Q: What does r2SCAN meta-GGA give for the (112) surface plane of NbMn2Ni9 (#123)?
A: The surface energy σ is 2.39 J/m².

Task: estimate the r2SCAN meta-GGA result for the (10-11) surface plane of GaTi3N2 (#194).
Answer: surface energy σ 1.89 J/m²

Task: estimate the r2SCAN meta-GGA result for the (001) surface plane of BiNbO4 (#52).
Answer: surface energy σ 0.80 J/m²

Task: estimate the r2SCAN meta-GGA result for the (30-32) surface of ZrRhGa (P-62m).
Answer: surface energy σ 1.75 J/m²

Task: estimate the r2SCAN meta-GGA result for the (10-11) surface plane of BaSrPb6 (#166).
Answer: surface energy σ 0.38 J/m²

Q: What does r2SCAN meta-GGA give for the (011) surface of BaMg5Tl2 (Immm)?
A: The surface energy σ is 0.71 J/m².

Task: estimate the r2SCAN+rVV10 result for the (001) surface of Cu3SiTe4 (I-42m).
Answer: surface energy σ 0.50 J/m²

Task: estimate the r2SCAN meta-GGA result for the (111) surface plane of CdGa2O4 (#62).
Answer: surface energy σ 1.49 J/m²

Q: What does r2SCAN meta-GGA give for the (211) surface plane of Sc2MgGa2 (#127)?
A: The surface energy σ is 1.33 J/m².

Q: What does r2SCAN+D4 give for the (0001) surface plane of skippenite (Bi2TeSe2)?
A: The surface energy σ is 0.13 J/m².

Task: estimate the r2SCAN meta-GGA result for the (001) surface of BaCu2Ge (Pmmn).
Answer: surface energy σ 0.74 J/m²

Q: What does r2SCAN meta-GGA give for the (001) surface of HfZrN2 (P4/mmm)?
A: The surface energy σ is 1.62 J/m².

Task: estimate the r2SCAN+rVV10 result for the (010) surface plane of GaAl2N3 (#8).
Answer: surface energy σ 2.52 J/m²

Q: What does r2SCAN+rVV10 give for the (0001) surface of ilmenite-type ZnTiO3 (R-3)?
A: The surface energy σ is 0.95 J/m².

Q: What does r2SCAN+rVV10 give for the (111) surface plane of InGa2N3 (#8)?
A: The surface energy σ is 1.76 J/m².

Q: What does r2SCAN meta-GGA give for the (103) surface plane of LaPtGe2 (#71)?
A: The surface energy σ is 1.01 J/m².